At the RPBE level, substitutional Sn (on Si) at the (011) twin interface in Strukturbericht C54 TiSi₂ (solute density 0.88 per nm², axis labels chosen so that a < b < c) (remark: not checked against measurements) shows a segregation energy at the most favourable site relative to the corresponding bulk TiSi₂ site, negative if bound of -0.11 eV.